First-principles data

PBE run on ScGa2AlO6 (#148), R-3 order with 0% unlike pairs finished: calculated bandgap energy = 3.8 eV